{"compound": "monoclinic Rb2CaZn2Se4(010) surface", "space_group": "C2/m", "system": "4.1 Å film", "method": "HISS", "ionization potential (IP) [eV]": 5.30}
{"compound": "InSn3", "space_group": "P-6m2", "method": "PET-MAD-S 1.6 (machine-learned potential)", "formation energy from the elements [eV per atom]": 0.19}
{"compound": "β-W", "system": "substitutional Sn impurity (14-fold site), 1 in 32", "method": "r2SCAN+SOC", "remark": "doubtful: it includes the strain energy of another functional's geometry", "ΔE_sub [eV]": 1.99}
{"compound": "orthorhombic SrPdInGa3", "space_group": "Cmcm", "method": "PBEsol", "compression modulus [GPa]": 62}